{"formula": "orthorhombic La₂AlSi₂", "sg": "Immm, no. 71", "xc": "PBEsol", "Debye temperature from elastic wave velocities [K]": 353.7}
{"formula": "Sc2S3", "sg": "C2/m", "case": "-2.25% uniaxial strain along [010]", "xc": "HSE06", "calculated band-gap energy [eV]": 2.01, "experiment": "unstrained Sc2S3 (Fddd): band gap 2.8 eV"}
{"formula": "hexagonal KNbS₂", "sg": "P-6m2, no. 187", "xc": "WC", "remark": "doubtful: it includes the strain energy of another functional's geometry", "heat of formation [eV per atom]": -1.40}
{"formula": "tetragonal BaAg₂Ge₂", "sg": "I4/mmm, no. 139", "xc": "PBEsol", "a-axis length [Å]": 4.562, "cell parameter along the c axis [Å]": 10.63, "mass density [g/cc]": 7.483, "average distance from each atom to its closest neighbor [Å]": 2.774, "experiment": "a = 4.58, c = 10.69 Å (ThCr2Si2 type)"}